compound	system	theory	remark	result
hydrogen-terminated Si(001)-2×1 surface, in-plane strain +1.5% (positive = tensile)	neutral N atom on Si's site, in-plane supercell area 2.44 nm²	r²SCAN+rVV10	this method missed its lab check; includes a rearrangement of the surface	E_seg(9→1), top layer, negative = favourable -0.85 eV; segregation energy from the ninth to the third atomic layer (between the dimer rows), negative if favourable 0.28 eV; E(layer 3, under a dimer row) − E(layer 9) -0.61 eV; E(layer 4, between dimer rows) − E(layer 9) 0.21 eV; ΔE_seg (L9 → L4, sub-dimer-row site), <0 favourable -0.28 eV; E(layer 6) − E(layer 9) 0.01 eV
H-covered Ge(001)-2×1	neutral In atom on Ge's site, 1.28 nm² cell	rev-vdW-DF2//r²SCAN+rVV10	r2SCAN+rVV10 missed its lab check	E_seg(9→1), top layer, negative = favourable -0.15 eV; layer-9-to-layer-2 segregation energy, negative values favour segregation -0.08 eV; segregation energy from the ninth to the third atomic layer (between the dimer rows), negative if favourable -0.31 eV; E(layer 3, under a dimer row) − E(layer 9) 0.29 eV; E(layer 4, between dimer rows) − E(layer 9) -0.13 eV; ΔE_seg (L9 → L4, sub-dimer-row site), <0 favourable 0.26 eV
adsorbate-free Ge(001)-(2×1)	neutral Bi atom on Ge's site, in-plane supercell area 1.28 nm²	HSE06-D3(BJ)//r²SCAN+rVV10	r2SCAN+rVV10 missed its lab check; includes a rearrangement of the surface	E_seg(9→1), top layer, negative = favourable -1.42 eV
H-covered 3C-SiC(001)-2×1	neutral Ge atom on Si's site, 1.52 nm² cell	RPBE//r²SCAN+rVV10	r2SCAN+rVV10 missed its lab check	E_seg(9→1), top layer, negative = favourable -0.60 eV; segregation energy from the ninth to the third atomic layer (between the dimer rows), negative if favourable -0.01 eV; E(layer 3, under a dimer row) − E(layer 9) 0.01 eV
clean diamond(001)-2×1	neutral P atom on C's site, 1.01 nm² cell	rev-vdW-DF2//r²SCAN+rVV10	r2SCAN+rVV10 missed its lab check; a carrier lies partly on the slab's underside; includes a rearrangement of the surface; its electronic state is in doubt; the reference's carrier lies at the surface, so it depends on that one's depth	E_seg(9→1), top layer, negative = favourable -5.72 eV; E(layer 3, under a dimer row) − E(layer 9) -1.47 eV